First-principles data

| crystal | symmetry | system | functional | result |
|---|---|---|---|---|
| As1 Cu1 Ga2 Se2 | I-4m2 | neutral selenium vacancy defect (VSe) | r2SCAN meta-GGA | change in total supercell magnetisation on introducing a vacancy 0.00 Bohr magnetons |
| Pt3Au2 | R-3m | - | r2SCAN meta-GGA | bulk modulus K 213 GPa |
| As2 Co1 Zr3 | Pnma | - | r2SCAN meta-GGA | mass per unit volume 7.43 g/cm^3; formation energy with respect to competing phases 38 meV per atom; atomization energy per atom 5.56 eV atom⁻¹; DOS at the Fermi level 0.53 per eV per atom |
| In3 Rh1 Sc4 | P4/mmm | - | r2SCAN meta-GGA | cell volume per atom 20.9 Å^3/atom |